compound  symmetry  method  result
La3Cu3Ga8  Immm  DFT (r2SCAN)  bandwidth of hyperbolic dispersion 0.00 eV; average interband dielectric loss factor ε″ over the 800–2500 nm band 43
Zr5Pt  Cmmm  DFT (r2SCAN)  electron occupation of the 4d subshell per zirconium atom 3.1; zirconium 4d band centre (filled states only, Fermi level at zero) -1.54 eV; electron occupation of the 5d subshell per platinum atom 8.9; platinum 5d band centre (filled states only, Fermi level at zero) -4.04 eV